Calculated properties

TiSi3O8 (No. 166), R-3m ordering, 38% unlike pairs | GGA-PBEsol | energy measured from that of the R3m ordering with an unlike-pair fraction of 50%: 1.290 meV/atom